Calculated properties

In2AlGaAs3Sb (space group Pm, monoclinic), Al-site Hg (Hg_Al), sublattice concentration 1/4 | PET-OMat-S+D3(BJ) (machine-learned potential) | ΔE_sub 1.05 eV
4H-Ge (space group P63/mmc), Al substituting for Ge (site 1 of 2), 1 in 32 | PET-OMAD-S (machine-learned potential) | ΔE_sub 0.23 eV
SnGe3Si8 (space group P3m1, trigonal), Si-site Al (Al_Si) (site 4 of 8), sublattice concentration 1/24 | PBE | ΔE_sub 0.31 eV
Ag5CuSn2 (space group Pm), Au substituting for Ag (site 1 of 5), 1 in 20 | SevenNet-l3i5 (machine-learned potential) | ΔE_sub -0.15 eV
ScZnAlO4 (space group R3m), In substituting for Sc, 1 in 4 | SevenNet-0 (machine-learned potential) | ΔE_sub 5.13 eV
Sn2GeSi5 (space group Cmm2, orthorhombic), Si-site Ga (Ga_Si) (site 3 of 3), sublattice concentration 1/20 | PBEsol | ΔE_sub 0.09 eV
C15 HfV2, Hf-site Mn (Mn_Hf), sublattice concentration 1/8 | r2SCAN | ΔE_sub 0.85 eV
rock-salt zirconium nitride, N-site P (P_N), sublattice concentration 1/16 | LDA (remark: doubtful: it includes the strain energy of another functional's geometry) | ΔE_sub 3.89 eV
In3As2Sb (space group Pm, monoclinic), In-site Si (Si_In) (site 3 of 6), sublattice concentration 1/12 | WC (remark: doubtful: it includes the strain energy of another functional's geometry) | ΔE_sub 1.03 eV
rhombohedral BTO, Ti-site Fe (Fe_Ti), sublattice concentration 1/7 | PBE (remark: doubtful) | ΔE_sub 6.58 eV
Ge2Si (space group P3m1), Ga substituting for Si (site 3 of 4), 1 in 12 | r2SCAN (remark: doubtful: it includes the strain energy of another functional's geometry) | ΔE_sub 0.05 eV
TaNbAl6 (space group C2/m, monoclinic), Al-site Zn (Zn_Al) (next to 8 Al, 2 Nb and 2 Ta), sublattice concentration 1/18 | LDA (remark: doubtful: it includes the strain energy of another functional's geometry) | ΔE_sub 0.32 eV
C15b Laves phase MgCu4Sn, Cu-site Pd (Pd_Cu), sublattice concentration 1/16 | PET-OMAD-S (machine-learned potential) | ΔE_sub -0.52 eV
α-quartz GeO2 (space group P3121), H substituting for O, 1 in 18 | r2SCAN+D3(BJ) | ΔE_sub 4.39 eV
zinc-blende aluminum arsenide, As-site C (C_As), sublattice concentration 1/16 | PBE | ΔE_sub 2.05 eV
NbTe2, Ta substituting for Nb in a sheet, 1 in 12 | PET-OMAD-S (machine-learned potential) | ΔE_sub 0.28 eV